Calculated properties

bare Co(0001) versus methylated amorphous SiO2 (a model of SiOCH), with 2.8 Si-CH3 and 1.4 OH per nm², initial uptake of bis(ethylcyclopentadienyl)ruthenium after the inhibitor ethanol (100 Pa; a layer with a one-molecule gap in each cell wherever it stays), precursor at 10 Pa by transition-state theory on rev-vdW-DF2//r2SCAN+rVV10 (no better than guessing on published processes) (remark: this method missed its lab check on sticking probabilities; first steps on ideal surfaces, not a film's selectivity; one patch of a glass that a learned potential made; the slab may have a lower form; this approach missed its lab check on selectivity; uptake on Co(0001) is rough; uptake on SiOCH is rough) → log10 of the ratio of the uptake rate on Co(0001) to that on SiOCH at 250 °C 4.1, log10 of the ratio of the uptake rate on Co(0001) to that on SiOCH at 350 °C 2.8